DFT results

When Sr4Pd4NiP5 in Cmcm is calculated with PBE, the net magnetization is 0.0 μ_B/atom.